GaCoFe$_2$N (P4/mmm) was studied in r2SCAN, where its Drude plasma frequency equals 3.25 eV, its Fermi-surface rms average of v$_F$ equals 2.78 ×10⁵ m/s, its product of electrical resistivity ρ and carrier mean free path λ equals 15.4 ×10⁻¹⁶ Ω m², its minimum plasma frequency equals 2.77 eV, its max. plasma freq. equals 3.47 eV and its product of bulk resistivity and mean free path (ρ$_{0λ}$) along the optimal axis equals 13.3 ×10⁻¹⁶ Ω m².
Within r²SCAN+rVV10, Cd2AsBr (#122) is found to have an E$_f$ of -0.44 eV atom⁻¹.
Within r²SCAN shifted to the HSE06 gap, LiScSnF6 (P312) is found to have a n(0) of 1.64, an ion-clamped dielectric constant of 2.68, a RI at 589 nm of 1.66, a birefringence Δn at long wavelengths of 0.002, an optical birefringence at 589 nm of 0.001 and an Abbe number of 33.
LaPt4Ga (P-6m2) was studied in r2SCAN, where its theoretical fundamental gap including spin–orbit effects equals 0.00 eV.
CeNaRbF$_6$ (P-31c) was studied in r2SCAN, where its modulus of the sodium nuclear quadrupole coupling e²Qq/h equals 0.703 MHz, its highest NQR transition frequency for Na equals 0.352 MHz, its electric field gradient V$_{zz}$ at Ce equals 10.2 ×10²¹ V/m², its (V$_{xx}$ − V$_{yy}$)/V$_{zz}$ at the Ce site equals 0.00, its electric field gradient V$_{zz}$ at F equals 2.22 ×10²¹ V/m² and its (V$_{xx}$ − V$_{yy}$)/V$_{zz}$ at the F site equals 0.18.
IrRhMnW (Pmmm) was studied in r2SCAN, where its electric field gradient V$_{zz}$ at Rh equals 3.01 ×10²¹ V/m² and its (V$_{xx}$ − V$_{yy}$)/V$_{zz}$ at the Rh site equals 0.21.
Mo$_3$TlFr$_2$F$_{12}$ (R-3m) was studied in r²SCAN+U, where its width of the fully spin-polarized energy window below the VBM equals 0.31 eV and its conduction band edge splitting ΔE$_c$ between spin channels equals 0.13 eV.
Within HSE06, CoNaIO$_6$ (P312) is found to have a theoretical smallest direct gap of 2.97 eV and a theoretical fundamental gap including spin–orbit effects of 2.95 eV.